α-cristobalite SiO$_2$(101) with a single-silanol density of 4.9 nm⁻², band of the O-H stretch of hydrogen-bonded OH bonded to Si (mixed with the O-H stretch of hydrogen-bonded OH bonded to Ge; the lower in wavenumber of 2 such; one mode per cell) at the reacting site before the step Ge-O-H* + Hf(NMe2)4 → Ge-O-Hf(NMe2)3* + HNMe2 (earlier: GeCl4 binds at O-H and loses Cl as HCl, then H2O replaces the grafted group's Cl with OH, releasing HCl (three times)), computational cell 1.6 nm² in area by r2SCAN+rVV10 → avg. bond length (stretching bonds) 0.981 Å, Cartesian harmonic force constant k coupling the two atoms along their bond 40.8 eV/Å², assigned motion's contribution to the vibrational band 75 %, H···O H-bond distance 1.83 Å
hydroxylated rutile SnO$_2$(110) with terminal OH at 4.7 nm⁻² and bridging OH at 4.7 nm⁻², reaction O-H* + GaCl3 → O-GaCl2* + HCl (first ligand exchange), slab model with a 1.29 nm² lateral cell by HSE06-D3(BJ)//r2SCAN+rVV10 (remark: not checked against measurements; sensitive to the slab's thickness) → E(separated products) − E(separated reactants) -0.52 eV, reaction energy from separated reactants to separated products, best site found -0.89 eV, pre-desorption reaction energy, from separated reactants to adsorbed products -0.95 eV, E$_{des}$ (product) 0.43 eV
pristine (-111) facet of m-HfO$_2$, surface Hf atom (bonded to 6 O, and to S of the adsorbate; 1.1 Å below the adsorbate-free surface's top heavy atom) beside intact adsorbed BuSH, θ = 0.76 nm⁻² by PBEsol ΔSCF on r2SCAN+rVV10 geometries (remark: its lab check passed, but had no case like this; less sure for a transition metal in a compound) → Hf 4f7/2 core-level shift with respect to the substrate line 0.13 eV
atomic H coadsorbed with a pre-existing CH$_3$O adlayer (7.8 nm⁻²) on Si-terminated NbSi$_2$(10-12), slab area 1.53 × 10⁻¹⁴ cm² per cell by rev-vdW-DF2 (remark: this method missed its lab check on clean surfaces; the surface itself rearranges) → formation energy E$_f$ with respect to gaseous H$_2$ -0.13 eV, weakening of adsorption relative to the clean surface (positive if weaker) 0.33 eV